Calculated properties

monoclinic La2Bi2O4SeS (Pm) | DD-r²SCANH+SOC | theoretical bandgap energy: 3.28 eV
Sc2NbSiO7 (Cm), on the lattice of Sc2NbVO7 | HSE06 hybrid DFT (remark: doubtful: a missing or small moment may come from starting with too little spin, or none) | theoretical bandgap energy: 0.00 eV
tetragonal HgBe4S5 (I-4m2), ε_[110] = -1%, uniaxial | PBE0 | theoretical bandgap energy: 3.82 eV
monoclinic Ba2SrGa2AsP3 (Cm) | HSE06 hybrid DFT | theoretical bandgap energy: 0.56 eV
Zn3Ir (I4/mmm) | WC | theoretical bandgap energy: 0.00 eV
trigonal MgCdZnO3 (P3m1), (0001) biaxial strain, ε = -0.5% | PBEsol+U | theoretical bandgap energy: 0.55 eV
cubic TaW2 (Fd-3m) | HISS | theoretical bandgap energy: 0.00 eV
tetragonal SrZn2GaSi (I4mm) | LDA (VWN) | theoretical bandgap energy: 0.00 eV
orthorhombic La2AuAg3 (Pmm2) | HSE03 | theoretical bandgap energy: 0.00 eV
orthorhombic Cs2Li2TiTe4 (C222) | HSE06 hybrid DFT | theoretical bandgap energy: 2.05 eV
monoclinic Mg3Te2S (Cc) | DD-PBE0 | theoretical bandgap energy: 3.58 eV
V3Te2 (I4/mmm) | HSE06+D3(BJ) | theoretical bandgap energy: 0.00 eV